Q: What does PET-OMat-S (machine-learned potential) give for In1 Ir4 Sc5(110) surface in P4/mmm (6.6 Å film)?
A: The surface energy σ is 1.46 J/m².

Task: estimate the r²SCAN result for the (110) surface of Zr2NbIn in P4/mmm (9.9 Å film).
Answer: surface energy σ 1.71 J/m²

Task: estimate the HSE06 result for the (110) surface of Sc2RuCo in P4/mmm (8.8 Å film) (remark: doubtful: it includes the strain energy of another functional's geometry).
Answer: surface energy σ 2.23 J/m²

Task: estimate the HSEsol result for the (101) surface of MnAu4Ag in P4/mmm (9.4 Å film) (remark: not the ground state; doubtful: it includes the strain energy of another functional's geometry).
Answer: surface energy σ 1.37 J/m²

Q: What does PBEsol give for As5 Ga4 In1(100) surface in I-4m2 (6.1 Å film)?
A: The surface energy σ is 0.69 J/m².

Q: What does HSE06 give for the (010) surface of CaLaAgTe3 in P21/m (10.8 Å film) (remark: doubtful: it includes the strain energy of another functional's geometry)?
A: The surface energy σ is 0.63 J/m².

Task: estimate the PET-OMAD-S (machine-learned potential) result for tetragonal CsSrCl3(100) surface (7.8 Å film).
Answer: surface energy σ 0.21 J/m²

Task: estimate the HSE06 result for As2 Cr1 Mo1(010) surface in Pmc21 (6.2 Å film) (remark: doubtful: it includes the strain energy of another functional's geometry).
Answer: surface energy σ 2.39 J/m²

Q: What does BEEF-vdW give for the (010) surface of PbCdSnTe3 in Imm2 (6.3 Å film) (remark: doubtful: it includes the strain energy of another functional's geometry)?
A: The surface energy σ is 0.17 J/m².

Q: What does r²SCAN give for the (100) surface of TaCo4Al3 in I4/mmm (8.2 Å film)?
A: The surface energy σ is 2.39 J/m².

Q: What does LDA give for Mg3 S5 Se1 Zn3(010) surface in Cm (17.7 Å film) (remark: doubtful: it includes the strain energy of another functional's geometry)?
A: The surface energy σ is 0.65 J/m².

Task: estimate the MACE-MPA-0 (machine-learned potential) result for As1 Se3 Tl3(11-20) surface in R3m (14.7 Å film).
Answer: surface energy σ 0.19 J/m²

Q: What does PBEsol give for Ag1 Au1 S2(010) surface in C2/m (3.6 Å film)?
A: The surface energy σ is 0.54 J/m².

Task: estimate the PBEsol result for the (100) surface of In2BP3 in I-4m2 (7.5 Å film).
Answer: surface energy σ 0.59 J/m²

Q: What does r2SCAN+D4 give for Ca1 Cd1 Cs2 I6(10-10) surface in P-3m1 (21.4 Å film)?
A: The surface energy σ is 0.11 J/m².

Task: estimate the r2SCAN+SOC result for Ru1 Zn2 Zr3(10-10) surface in P-3m1 (8.0 Å film) (remark: doubtful: it includes the strain energy of another functional's geometry).
Answer: surface energy σ 1.77 J/m²

Q: What does HSE06 give for Fe3 Ni3 Pt1(100) surface in I4mm (6.4 Å film) (remark: doubtful: it includes the strain energy of another functional's geometry)?
A: The surface energy σ is 1.97 J/m².

Q: What does r2SCAN+rVV10 give for Ir1 Si1(100) surface in P21/c (4.2 Å film) (remark: doubtful: it includes the strain energy of another functional's geometry)?
A: The surface energy σ is 1.88 J/m².

Q: What does PBEsol give for the (10-10) surface of Ca2Pd4InSn in P-3m1 (7.9 Å film)?
A: The surface energy σ is 1.25 J/m².

Task: estimate the HSE06 result for Ge2 Ni2 Zr1(100) surface in P4/nmm (5.7 Å film) (remark: doubtful: it includes the strain energy of another functional's geometry).
Answer: surface energy σ 1.67 J/m²

Q: What does r²SCAN give for the (110) surface of TiMoAl4 in Imma (8.2 Å film)?
A: The surface energy σ is 1.91 J/m².

Q: What does HSEsol give for Br1 Cs2 N3(100) surface in P4/mbm (12.5 Å film) (remark: doubtful: it includes the strain energy of another functional's geometry)?
A: The surface energy σ is 0.15 J/m².

Q: What does GAM give for Hg3 Se2 Te2 Zn1(11-20) surface in R3m (11.0 Å film) (remark: doubtful: it includes the strain energy of another functional's geometry)?
A: The surface energy σ is 0.04 J/m².

Task: estimate the r²SCAN result for Al1 Au3 Mn2(110) surface in P4mm (7.1 Å film).
Answer: surface energy σ 0.89 J/m²